Simulation summary

Ir3PdAl4 (P4/mmm) / DFT-r2SCAN / bare conduction-electron plasma energy Ep: 4.51 eV / minimum principal-axis bare plasma energy ħω_p,min: 4.07 eV / energy of the lowest-lying plasmon: 21.22 eV / plasmonic figure of merit −ε′/ε″ at 633 nm: 0.23 / absorptance averaged over the solar spectrum in the opaque limit: 42 % / T_vis of a 10 nm film: 41 %
Cu2PtSi (Imm2) / DFT-r2SCAN / bare conduction-electron plasma energy Ep: 5.89 eV / minimum principal-axis bare plasma energy ħω_p,min: 5.76 eV / energy of the lowest-lying plasmon: 18.29 eV / plasmonic figure of merit −ε′/ε″ at 633 nm: 0.32 / absorptance averaged over the solar spectrum in the opaque limit: 38 % / T_vis of a 10 nm film: 26 %